DFT results

Formula  Space group  System  Functional  Remark  Energy relative to the rutile structure [meV/atom]
TiO2  Pnma, no. 62  -  PBE  -  -12.14
gamma-MgH2  -  Pca2₁ before geometry optimization  PET-OMat-S (machine-learned potential)  -  2.12
rutile GeO2  -  relaxed from the Pnnm structure  MACE-MPA-0 (machine-learned potential)  -  0.000
tetragonal MgF2  -  relaxed from the Pnnm structure  PBE  doubtful: it includes the strain energy of another functional's geometry  -0.06
cassiterite (SnO2)  -  starting from the Imma phase  rigid-ion Morse (force field)  -  0.000
ZnF2  Fm-3m, no. 225  -  revPBE  -  161.8
HfO2  I4_1/amd, no. 141  -  PBE  doubtful: it includes the strain energy of another functional's geometry  212.9
RuO2  I4_1/amd, no. 141  -  LDA  doubtful: it includes the strain energy of another functional's geometry  239.3